Simulation summary

compound  symmetry  system  functional  vacuum work function [eV]
Tb2Ni2O7  Fd-3m  (211) surface, no spin  r²SCAN  5.25
BaLaPd4GeSi3  P4/mmm, No. 123  (113) facet  r²SCAN  3.66